Simulation summary

crystal & space group & case & functional & remark & defect formation energy [eV] \\
\hline
TiFe$_2$Co$_5$ & I4/mmm & neutral V$_{\mathrm{Co}}$ (14-fold site), 32-atom cell, chemical potentials of the pure elements & DFT (r2SCAN) & doubtful & 2.08 \\
Ca$_2$Pt$_4$ZnSn$_3$ & P$\bar{4}$m2 & neutral V$_{\mathrm{Sn}}$ (5-fold site), 30-atom cell, chemical potentials of the pure elements & DFT (PBEsol) & - & 2.14 \\
HfTaSnSe$_6$ & Cm & neutral V$_{\mathrm{Se}}$ (next to 2 Hf and 1 Ta), 27-atom cell, chemical potentials of the pure elements & HSE06+D3(BJ) & doubtful: it includes the strain energy of another functional's geometry & 2.57 \\
ZrSSe & P2/m & neutral V$_{\mathrm{Zr}}$ (next to 2 S and 4 Se), 24-atom cell, chemical potentials of the pure elements & DFT (PBEsol) & doubtful: it includes the strain energy of another functional's geometry & 6.74 \\